Computed values

Calculations on a shorted capacitor of wurtzite Al0.67Sc0.33N (0001) between Ti-ended TiN(111) electrodes (8 cation planes thick, ordered alloy with zigzag chains of the rarer cation, rock-salt TiN strained to fit the film, abrupt single-domain model, polarized from bottom to top, with one N vacancy in the outermost layer at the bottom interface, one per 55 Å², neutral cell) with LDA on r²SCAN+rVV10 geometries (remark: not checked against measurements; the electrode is strained by up to 5.6%) yield a formation energy of a vacancy with respect to N2 at 0 K, without correction of 3.56 eV.